Calculations on Ca3SnH2 (Cmcm) (at a temperature of 600 K) with r2SCAN yield a size of cubic forces relative to harmonic forces in per cent for classical thermal motion of 27, a 4ph percentage of the scattering rate of heat-carrying modes of 19 and a percentage contribution of tunneling to thermal conductivity of 20.

Calculations on CaSbAsO6 (P-31c) (at 300 K) with r2SCAN yield an a-axis lattice thermal conductivity of 15 W/m-K, a κ_L along b of 15 W/m-K and a lattice thermal conductivity along the c axis of 5.5 W/m-K.